Simulation summary

r²SCAN+rVV10 predicts that a-C-H (5 at.% H, balance C, ρ = 3.355 g/cm³) (remark: a learned potential made the glass) has a Young's modulus of 917 GPa, a mean number of nearest neighbours of 3.87, a mean nearest-neighbour bond distance of 1.524 Å, a formation energy per atom (E_form) of 0.564 eV atom⁻¹ and a pressure of 21 GPa. r²SCAN+rVV10 gives amorphous N40Si30B15H15 at 2.541 g/cm³ (remark: a learned potential made the glass) a Young's modulus of 180 GPa, a mean nearest-neighbour bond distance of 1.719 Å, a formation energy per atom (E_form) of -0.716 eV atom⁻¹ and a pressure of 1.1 GPa. r²SCAN+rVV10 predicts that a-Si–B–N (30 at.% Si, 15 at.% B and 55 at.% N, ρ = 2.791 g/cm³) (remark: a learned potential made the glass) has a Young's modulus of 248 GPa, a mean nearest-neighbour bond distance of 1.677 Å, a formation energy per atom (E_form) of -1.05 eV atom⁻¹ and a pressure of -4.7 GPa. r²SCAN+rVV10 predicts that a-C (ρ = 2.729 g/cm³) (remark: a learned potential made the glass) has a Young's modulus of 481 GPa, a mean number of nearest neighbours of 3.39, a mean nearest-neighbour bond distance of 1.502 Å, a formation energy per atom (E_form) of 0.632 eV atom⁻¹ and a pressure of 0.58 GPa. r²SCAN+rVV10 gives amorphous B45N45H10 at 2.559 g/cm³ (remark: a learned potential made the glass) a Young's modulus of 276 GPa, a mean number of nearest neighbours of 3.31, a mean nearest-neighbour bond distance of 1.489 Å, a formation energy per atom (E_form) of -0.856 eV atom⁻¹ and a pressure of 5.1 GPa. r²SCAN+rVV10 predicts that a-Si–N (58 at.% Si and 42 at.% N, ρ = 2.828 g/cm³) (remark: a learned potential made the glass) has a Young's modulus of 201 GPa, a mean number of nearest neighbours of 3.59, a mean nearest-neighbour bond distance of 1.924 Å, a formation energy per atom (E_form) of -0.650 eV atom⁻¹ and a pressure of 0.84 GPa. r²SCAN+rVV10 gives amorphous C64B20N16 at 2.689 g/cm³ (remark: a learned potential made the glass) a Young's modulus of 379 GPa, a mean number of nearest neighbours of 3.25, a mean nearest-neighbour bond distance of 1.472 Å, a formation energy per atom (E_form) of 0.165 eV atom⁻¹ and a pressure of 11 GPa. r²SCAN+rVV10 gives a-B-Si-H-N (26 at.% Si, 25 at.% H and 14 at.% N, balance B, ρ = 2.157 g/cm³) (remark: a learned potential made the glass) a Young's modulus of 131 GPa, a mean number of nearest neighbours of 4.46, a mean nearest-neighbour bond distance of 1.866 Å, a formation energy per atom (E_form) of -0.154 eV atom⁻¹ and a pressure of 2.3 GPa. r²SCAN+rVV10 predicts that amorphous C59Si26N15 at 3.018 g/cm³ (remark: a learned potential made the glass) has a Young's modulus of 351 GPa, a mean number of nearest neighbours of 3.59, a mean nearest-neighbour bond distance of 1.691 Å, a formation energy per atom (E_form) of 0.136 eV atom⁻¹ and a pressure of 4.8 GPa. r²SCAN+rVV10 gives a-B0.36C0.64 (ρ = 1.991 g/cm³) (remark: a learned potential made the glass) a Young's modulus of 228 GPa, a mean number of nearest neighbours of 3.44, a mean nearest-neighbour bond distance of 1.553 Å, a formation energy per atom (E_form) of 0.420 eV atom⁻¹ and a pressure of -3.2 GPa. r²SCAN+rVV10 gives a-H-C-Si (45 at.% C and 5 at.% Si, balance H, ρ = 1.920 g/cm³) (remark: a learned potential made the glass) a Young's modulus of 117 GPa, a mean nearest-neighbour bond distance of 1.603 Å, a formation energy per atom (E_form) of 0.0992 eV atom⁻¹ and a pressure of 12 GPa. r²SCAN+rVV10 predicts that amorphous C62Si24N14 at 3.075 g/cm³ (remark: a learned potential made the glass) has a Young's modulus of 352 GPa, a mean number of nearest neighbours of 3.60, a mean nearest-neighbour bond distance of 1.666 Å, a formation energy per atom (E_form) of 0.173 eV atom⁻¹ and a pressure of 11 GPa.